LDA predicts that Nd<sub>2</sub>InTl (P4/mmm) has a magnetization M of 1.9 μB/atom.

LDA predicts that MnCoSi (Pnma) has a magnetization M of 1.1 μB/atom.

optB86b-vdW predicts that HfFeIr<sub>2</sub>Co<sub>2</sub>Al<sub>2</sub> (P-4m2) has a magnetization M of 0.7 μB/atom.

HSE06 predicts that MnPtSe<sub>4</sub> (C2/m) has a magnetization M of 0.5 μB/atom.

TM gives CeAuSi (P6<sub>3</sub>mc) a magnetization M of 0.3 μB/atom.

HISS gives Er2SbSe (R-3m) a magnetization M of 1.5 μB/atom.

PBEsol predicts that GdYAl<sub>4</sub> (F-43m) (periodic 1/1 multilayer) has a magnetization M of 1.3 μB/atom.

LDA predicts that MgNbCo<sub>2</sub> (Fm-3m) has a magnetization M of 0.1 μB/atom.

PBEsol+SOC gives SmInSe<sub>2</sub> (R-3m) a magnetization M of 1.3 μB/atom.

r2SCAN gives MnPtNi<sub>6</sub> (P4/mmm) (periodic 1/1 multilayer) a magnetization M of 1.1 μB/atom.

r2SCAN gives Ir<sub>3</sub>PtCoNi (Pm) (periodic 1/1 multilayer) a magnetization M of 0.5 μB/atom.

r2SCAN gives CoTeS (Pmn2<sub>1</sub>) a magnetization M of 0.3 μB/atom.

LDA predicts that Li<sub>2</sub>Au<sub>2</sub>Ni (Pmmn) (periodic 2/2 multilayer) (remark: doubtful) has a magnetization M of 0.0 μB/atom.

r2SCAN gives NiAuAg<sub>2</sub> (R3m) a magnetization M of 0.1 μB/atom.

HSE06 predicts that Ce<sub>2</sub>CuAgO<sub>2</sub>S<sub>2</sub> (P-4m2) (periodic 1/1 multilayer) has a magnetization M of 0.2 μB/atom.

r2SCAN+rVV10 gives a free-standing 2D crystal of FeCl<sub>2</sub> (bilayer, one layer rotated by 180°, Cl directly above Cl) a magnetization M of 1.3 μB/atom.